Calculated properties

crystal  space group  system  method  remark  electron effective mass [m_e]
NaPb2LaTi4O12  No. 111  -  DFT (r2SCAN)  -  0.72
Sn3Ge3N8  Pm  +0.75% biaxial strain in the (001) plane  DFT-PBEsol  -  0.16
Pb2HfGeN4  No. 8  +3% uniaxial strain along [100]  GLLB-SC  -  0.59
Pb7SSe3Te3  No. 8  -  DFT (r2SCAN)  -  0.20
K5CuSb2  No. 166  -  r²SCAN+D3(BJ)-ATM  -  0.22
PbSrTi2O6  No. 123  -  WC  doubtful  0.61
2H-MoTe2  -  -1.5% biaxial strain in the (0001) plane  optB88-vdW  -  0.52
WCr3O12  Pm  -  rev-vdW-DF2  -  1.72
InPS4  No. 82  +1% uniaxial strain along [100]  DFT (LDA)  -  0.41
InGa2Al2Sb5  No. 160  -  RPBE  doubtful: the gap is so narrow that the bands may be inverted  0.03
tetragonal BiFeO3  -  -  LDA+U  -  0.32
YScGa4N6  No. 8  +1.6% biaxial strain in the (100) plane, other dimensions held  DFT (LDA)  -  0.40